Simulation summary

Compound  Space group  Case  Functional  (001) out-of-plane strain [%]
ZrTaC2  P4/mmm  (001) in-plane biaxial strain of +1.6%  DFT (PBE)  -0.594